First-principles data

| Compound | Space group | Case | Method | Remark | Formation energy [eV] |
|---|---|---|---|---|---|
| Pb2TiSnO6 | Amm2 | neutral O-site vacancy (site 2 of 5), 30 atoms per supercell, pure elements as reference | WC | doubtful: it includes the strain energy of another functional's geometry | 2.87 |